Simulation summary

crystal & symmetry & system & functional & remark & substitution energy [eV] \\
\hline
C & Fd-3m & As substituting for C, 1 in 54 & PET-MAD-S 1.6 (machine-learned potential) & - & 6.45 \\
NiAs-type nickel(II) telluride & - & Cu on the Ni site, 1-in-16 doping, with +0.5% equibiaxial strain parallel to (0001) & rev-vdW-DF2 & doubtful: it includes the strain energy of another functional's geometry & 0.43 \\